DFT (r2SCAN) run on α-quartz SiO2 (P3221), F substituting for O, 1 in 18 finished: substitution energy = 2.74 eV
HSE06@PBE run on PbZnSSe (P63mc), (10-10)-oriented surface, 6.8 Å thick film finished: theoretical band gap = 2.73 eV
DFT (PBE) run on Co2Si-type dinickel germanide, (010)-oriented surface, 7.7 Å thick film finished: density of states within about 0.2 eV of the Fermi level = 0.660 states/eV per atom
DFT (r2SCAN) run on Mg6AgIn (P4/mmm) finished: density of states within about 0.4 eV of the Fermi level = 0.370 states/eV per atom
DFT (r2SCAN) run on PtPdGe2 (Pmn21), (100)-oriented surface, 5.5 Å thick film (remark: doubtful: it includes the strain energy of another functional's geometry) finished: surface energy = 1.22 J/m²
DFT (r2SCAN) run on NbW3Te4Se4, two-dimensional structure finished: energy of formation = -0.41 eV per atom
DFT (r2SCAN) run on CaCuP (P63/mmc), (11-20) surface, 6.0 Å film finished: electron affinity = 3.42 eV
HSE06@PBE run on Ba2HfO4 (I4/mmm), (001) surface, 13.5 Å film finished: theoretical band gap = 3.98 eV
DFT-LDA run on InGa2Al2P5 (Imm2) finished: hole mass (harmonic mean over directions) = 0.256 m_e, shear modulus (Hill average) = 46.37 GPa, Young's modulus (Hill average) = 117.8 GPa, Poisson's ratio (Hill average) = 0.270, Vickers hardness (empirical estimate) = 7.001 GPa
DFT (PBEsol) run on α-Sr2VO4, (001)-oriented surface, 6.3 Å thick film finished: work function = 1.77 eV
HSE06@PBE run on zinc-blende cadmium monosulfide, (110)-oriented surface, 14.4 Å thick film finished: theoretical smallest direct gap = 2.350 eV [experimental value: bulk CdS (sphalerite, F-43m): band gap = 2.42 eV (298 K)]
DFT (PBE) run on TaSi3C4 (P3m1), (11-20)-oriented surface, 7.9 Å thick film finished: density of states within about 0.2 eV of the Fermi level = 0.172 states/eV per atom
DFT (PBE) run on MgHgZn2Te4 (P-4m2) finished: lattice constant a = 4.503 Å, lattice constant c = 12.83 Å
DFT (PBEsol) run on L10 NiPt (P4/mmm), (110)-oriented surface, 3.8 Å thick film finished: surface energy = 2.44 J/m²
PBE+D3(BJ) run on InGa3Se2S2 (P3m1), Pb_In defect, 1/4 substitution finished: lattice constant a = 3.772 Å, lattice constant c = 16.03 Å, mean distance from the doped site to its 4 nearest neighbours = 2.701 Å, change in volume per atom = 1.210 %
DFT (PBEsol) run on GaB2As3 (P3m1), C_B defect (site 1 of 2), 1/8 substitution (remark: doubtful) finished: net spin moment of the cell = 0.328 μB, largest spin moment on one atom = 0.045 μB
SCAN run on ZrTa2C3 (P-3m1), (10-10) surface, 5.5 Å film (remark: doubtful: it includes the strain energy of another functional's geometry) finished: surface energy = 3.79 J/m²
rev-vdW-DF2 run on HfSTe (P3m1), sheet, 1 layer finished: energy of formation = -1.28 eV per atom
PET-MAD-S 1.6 (machine-learned potential) run on CaZrAl2Pb2 (I4mm) finished: lowest optical phonon at the zone centre (negative if imaginary) = 58.16 cm⁻¹
PBE+D3(BJ) run on WS2 (tungsten(IV) sulfide) (P63/mmc), Te_S defect, 1/16 substitution finished: substitution energy = 1.51 eV
PET-OMAD-S (machine-learned potential) run on TiNbCN (P3m1), (11-20)-oriented surface, 7.4 Å thick film finished: surface energy = 2.46 J/m²
vdW-DF-C09 run on rutile hafnium(IV) oxide, (001)-oriented surface, 4.8 Å thick film finished: ionization potential = 4.56 eV
DFT (PBEsol) run on TaGa3 (I4/mmm) finished: density of states within about 0.4 eV of the Fermi level = 0.234 states/eV per atom
DFT (PBE) run on MgZnO2 (P3m1), Bi substituting for Mg, 1 in 9 finished: theoretical widest gap near the Fermi level = 1.737 eV, theoretical gap between filled and empty levels = 0.000 eV [experimental value: Mg0.5Zn0.5O (alloy): band gap = 4.5 eV (film)]
PET-MAD-S 1.6 (machine-learned potential) run on Tl2SrPbI6 (C2/m) finished: transverse speed of sound in a polycrystal = 1.076 km/s, elastic Debye temperature = 102.4 K
AM05 run on CoCuSi2 (Pmc21), (010)-oriented surface, 5.6 Å thick film finished: work function = 3.94 eV
LDA (VWN) run on L12 TiZn3 (Pm-3m), (111) surface, 4.5 Å film (remark: doubtful: it includes the strain energy of another functional's geometry) finished: surface energy = 1.58 J/m²
HSE06@PBE run on SnS2 (stannic sulfide), V_S^{×} defect in a sheet, 36-site supercell finished: theoretical widest gap near the Fermi level = 1.384 eV, theoretical gap between filled and empty levels = 1.384 eV
DFT (PBEsol) run on K2RbCl3 (I4/mmm), (110)-oriented surface, 9.5 Å thick film finished: electron affinity = 1.24 eV
EAM (force field) run on auricupride (AuCu3), (111)-oriented surface, 8.6 Å thick film finished: surface energy = 1.37 J/m²
DFT (PBE) run on MnP-type palladium monogermanide, (010)-oriented surface, 8.9 Å thick film (remark: doubtful: it includes the strain energy of another functional's geometry) finished: surface energy = 1.13 J/m²
DFT-LDA run on LiGaS2 (lithium gallium disulfide) (P3m1), (11-20)-oriented surface, 15.2 Å thick film (remark: doubtful: it includes the strain energy of another functional's geometry) finished: surface energy = 0.41 J/m²